Simulation summary

A hydroxyl's H at an O vacancy holding two H (charge +2) in a-InGaZnO4 (low density, 5.24 g/cc) was studied in LAK on r2SCAN geometries (remark: such values missed their lab check, which had only other elements; a learned potential made the glass; some sites include a lasting rearrangement of the glass), where its size of the quadrupole coupling C_Q of ²H (mean over 8 sites) equals 0.263 MHz, its size of the quadrupole coupling C_Q of ²H (lowest of 8 sites) equals 0.178 MHz, its size of the quadrupole coupling C_Q of ²H (highest of 8 sites) equals 0.312 MHz and its scatter (1σ) of the size of the quadrupole coupling C_Q of ²H (over 8 sites) equals 0.047 MHz.